Formula	Theory	log10(kf/s⁻¹) at 200 °C, per site at unit coverages	log10(kf/s⁻¹) at 300 °C, per site at unit coverages	log10(kf/s⁻¹) at 400 °C, per site at unit coverages	log₁₀(k_−1/s⁻¹), reverse step, per site with θ = 1 for each reacting adsorbate, T = 300 °C
Rh(211) surface reaction C6H6* + O* → c-CCHCHCHCHCH* + OH*	harmonic transition-state theory on RPBE//rev-vdW-DF2	-3.6	-0.7	1.4	2.8